{"compound": "Cu2LaPd", "space_group": "Pmma, orthorhombic", "method": "r2SCAN+rVV10", "energy of formation [eV/atom]": -0.41}